Simulation summary

Formula	Case	Functional	Remark	Harmonic wavenumber [cm-1]	Harmonic wavenumber with D in place of H [cm-1]
hydroxylated α-cristobalite SiO2(101) (single silanols, 4.9 OH/nm²)	band of the O-H stretch of weakly hydrogen-bonded OH bonded to Hf and Si (one mode per cell) at the reacting site after the step In-O-H* + HfCl4 → In-O-HfCl3* + HCl (earlier: InMe3 binds at O-H and loses Me as CH4, then H2O replaces the grafted group's Me with OH, releasing CH4 (twice)), simulation cell of 1.6 nm²	r2SCAN+rVV10	such values missed their lab check in r2SCAN+rVV10; the product may have lower forms	3502	2549